Ra4OF6 (space group P42/nmc) by DFT (r2SCAN) → bulk modulus B0 51 GPa
Mn2Pd3 (space group I4/mmm) by DFT (r2SCAN) → bulk modulus B0 148 GPa
Sr₂CoWO₆ (space group P2₁/c, no. 14) by r2SCAN+U → bulk modulus B0 149 GPa
CuHg₂AlTe₄ (space group Pmn2₁, no. 31) by r2SCAN+rVV10 → bulk modulus B0 49 GPa